r2SCAN predicts that the Nb-doped (11-22)[1-100] symmetric tilt GB in hcp Ru (most stable site, one solute atom per 0.95 nm²) has a shortest Nb-Ru distance from the solute of 2.67 Å, a Bader charge of the Nb solute of 1.32 e and a Voronoi volume of the Nb solute of 14.8 Å³.
r2SCAN predicts that Nb at the coincidence interface of Ru(0001) with Ti-terminated TiN(111) (most stable site, one solute atom per 1.01 nm², matched at 16:13 surface cells, rotated by 13.9°, TiN strained by 0.3% and 0.3%) (remark: an idealized interface, with no sites tried inside the TiN) has a shortest Nb-Ru distance from the solute of 2.61 Å, a Bader charge of the Nb solute of 1.32 e, a Hirshfeld magnetic moment of the Nb solute of 0.00 μB and a Voronoi volume of the Nb solute of 14.1 Å³.